DFT results

| compound | space group | system | method | remark | result |
|---|---|---|---|---|---|
| ordered TiPtSe2.5Te1.5 | P3m1, no. 156 | Bi(Te) defect (site 2 of 3), 1 in 9 | rVV10 | - | lattice constant a 3.846 Å; lattice constant c 22.90 Å; mean distance from the doped site to its 3 nearest neighbours 2.776 Å; change in volume per atom 0.099 % |
| BaCaFeO6Sr | F-43m, no. 216 | Sc(Ca) defect, 1 in 4 | DFT (r2SCAN) | - | lattice constant a 8.083 Å; mean distance from the doped site to its 6 nearest neighbours 2.111 Å; change in volume per atom -2.093 % |
| Hf2GeAs3 | P-4m2 | - | DFT (r2SCAN) | - | lattice constant a 3.690 Å; lattice constant c 8.174 Å |
| Ti4SiC2Sb | P-6m2 | - | DFT (r2SCAN) | - | lattice constant a 3.142 Å; lattice constant c 12.99 Å |
| MoRhZr2 | P4/mmm, no. 123 | W(Mo) defect, 1 in 8 | DFT (r2SCAN) | - | lattice constant a 3.307 Å; lattice constant c 6.612 Å; mean distance from the doped site to its 8 nearest neighbours 2.869 Å; change in volume per atom 0.079 % |
| Ca3MgO4 | Cmmm, no. 65 | Ga(Mg) defect, 1 in 4 | DFT (r2SCAN) | - | lattice constant a 6.620 Å; lattice constant b 9.378 Å; lattice constant c 3.343 Å; mean distance from the doped site to its 6 nearest neighbours 2.428 Å; change in volume per atom 2.048 % |
| PdScSi | P31m, no. 157 | - | DFT (r2SCAN) | - | lattice constant a 6.571 Å; lattice constant c 3.934 Å |
| BaLaO2I | I4mm | - | DFT (r2SCAN) | - | lattice constant a 4.275 Å; lattice constant c 14.24 Å; density 5.552 g/cm³; mean distance to the nearest neighbour 2.683 Å; mean distance from La to its 4 nearest neighbours 2.336 Å |
| Ce4N2Se3 | C2/c | - | DFT-PBEsol | - | lattice constant a 12.79 Å; lattice constant b 9.886 Å; lattice constant c 6.305 Å; density 6.878 g/cm³; mean distance to the nearest neighbour 2.501 Å; β of the conventional cell 90.38 ° |
| Br2I4PtRb2 | I4/mmm, no. 139 | S(Br) defect, 1 in 8 | DFT (r2SCAN) | - | lattice constant a 7.940 Å; lattice constant c 10.86 Å; mean distance from the doped site to its nearest neighbour 2.290 Å; change in volume per atom -0.599 % |
| In2MnS6Zr2 | C2/m, no. 12 | - | DFT (r2SCAN) | not the ground state | lattice constant a 6.409 Å; lattice constant b 11.14 Å; lattice constant c 7.728 Å |
| Al2N7Sc2Y3 | R-3m, no. 166 | - | DFT (r2SCAN) | - | lattice constant a 3.234 Å; lattice constant c 55.02 Å |
| TaNb2CN2 | P-6m2 | Zr substituting for Nb (next to 3 C and 3 N), 1 in 16 | DFT (r2SCAN) | - | lattice constant a 3.015 Å; lattice constant c 16.56 Å; mean distance from the doped site to its 6 nearest neighbours 2.263 Å; change in volume per atom 0.533 % |
| CaAg2GaS4 | I-42m | - | DFT (r2SCAN) | - | lattice constant a 6.864 Å; lattice constant c 7.096 Å |
| ScIn2Al3N6 | Cm | - | DFT (r2SCAN) | - | lattice constant a 12.24 Å; lattice constant b 3.292 Å; lattice constant c 7.755 Å |
| BiGa3 | P4mm, no. 99 | Sb(Bi) defect, 1 in 8 | DFT (r2SCAN) | - | lattice constant a 3.997 Å; lattice constant c 5.635 Å; mean distance from the doped site to its 8 nearest neighbours 3.005 Å; change in volume per atom -0.369 % |
| Al4LaPd2Si | P4/nmm, no. 129 | Cu(Si) defect, 1 in 4 | DFT (r2SCAN) | - | lattice constant a 5.981 Å; lattice constant c 8.265 Å; mean distance from the doped site to its 5 nearest neighbours 2.555 Å; change in volume per atom -0.125 % |
| MoSc2Si2 | P4/mbm, no. 127 | Lu(Sc) defect, 1 in 12 | DFT (r2SCAN) | - | lattice constant a 6.695 Å; lattice constant c 3.856 Å; mean distance from the doped site to its 6 nearest neighbours 2.809 Å; change in volume per atom 0.710 % |
| cubic Laves phase Co2Yb | - | Ti(Yb) defect, 12.5% Ti | DFT-PBEsol | doubtful | lattice constant a 6.831 Å; mean distance from the doped site to its 16 nearest neighbours 2.810 Å |
| VMo | Pmmn | Ta substituting for V (next to 8 Mo and 6 V), 6.25% Ta | DFT (r2SCAN) | - | lattice constant a 3.092 Å; lattice constant b 4.374 Å; lattice constant c 8.607 Å; mean distance from the doped site to its 14 nearest neighbours 2.872 Å; change in volume per atom 1.094 % |
| InClBr2 | P1 | Se substituting for Cl (site 2 of 2), 1 in 8 | r²SCAN+D3(BJ) | - | lattice constant a 6.609 Å; lattice constant b 6.650 Å; lattice constant c 6.682 Å; mean distance from the doped site to its 2 nearest neighbours 2.677 Å; change in volume per atom 0.305 % |
| LiNbO3-type GeO3Zn | R3c, no. 161 | Ag(Ge) defect, 1 in 8 | DFT (r2SCAN) | - | lattice constant a 5.059 Å; lattice constant c 13.23 Å; mean distance from the doped site to its 6 nearest neighbours 2.082 Å; change in volume per atom 2.607 % |
| Br2Cl4Cs2Te | I4/mmm, no. 139 | - | hybrid DFT (HSE06) | - | lattice constant a 7.774 Å; lattice constant c 10.77 Å; density 3.545 g/cm³; mean distance to the nearest neighbour 2.871 Å; shortest distance between two atoms 2.544 Å |
| RbLiTe | P4/nmm | Ba substituting for Rb, 1 in 16 | DFT (r2SCAN) | - | lattice constant a 4.962 Å; lattice constant c 7.927 Å; mean distance from the doped site to its 14 nearest neighbours 3.885 Å; change in volume per atom -0.179 % |
| C54 Si2Ti | Fddd, no. 70 | Mo(Si) defect, 1 in 24 | DFT (r2SCAN) | - | lattice constant a 4.787 Å; lattice constant b 8.225 Å; lattice constant c 8.594 Å; mean distance from the doped site to its 10 nearest neighbours 2.685 Å; change in volume per atom 1.023 % |
| coesite (SiO2) | C2/c | Mg substituting for Si (site 2 of 2), 1 in 8 | hybrid DFT (HSE06) | - | lattice constant a 7.417 Å; lattice constant b 12.33 Å; lattice constant c 7.435 Å; mean distance from the doped site to its 4 nearest neighbours 1.916 Å; change in volume per atom 5.559 % |
| 4H-Ag | P6_3/mmc, no. 194 | Bi(Ag) defect (site 1 of 2), 1 in 48 | DFT (r2SCAN) | - | lattice constant a 2.915 Å; lattice constant c 9.544 Å; mean distance from the doped site to its 12 nearest neighbours 3.000 Å; change in volume per atom 1.501 % |
| Bi3SbSe3Te3 | Cm | Hf substituting for Bi (site 2 of 3), 1 in 9 | r²SCAN+D3(BJ) | - | lattice constant a 7.481 Å; lattice constant b 4.209 Å; lattice constant c 19.85 Å; mean distance from the doped site to its 6 nearest neighbours 2.820 Å; change in volume per atom -0.793 % |
| In3Y5 | C2, no. 5 | - | DFT (r2SCAN) | - | lattice constant a 13.65 Å; lattice constant b 12.24 Å; lattice constant c 12.14 Å |
| Sb4Te7Y | P-3m1, no. 164 | Nb(Sb) defect (6-fold site), 1 in 12 | rVV10 | - | lattice constant a 4.440 Å; lattice constant c 23.86 Å; mean distance from the doped site to its 6 nearest neighbours 2.880 Å; change in volume per atom -1.052 % |
| MgHfZn2 | Fm-3m | Li substituting for Mg, 1 in 8 | DFT (r2SCAN) | - | lattice constant a 6.476 Å; mean distance from the doped site to its 8 nearest neighbours 2.737 Å; change in volume per atom -0.871 % |
| Pt2NiCu5 | R3m | - | DFT (r2SCAN) | - | lattice constant a 2.653 Å; lattice constant c 49.74 Å; density 12.60 g/cm³; mean distance to the nearest neighbour 2.530 Å; shortest distance between two atoms 2.482 Å |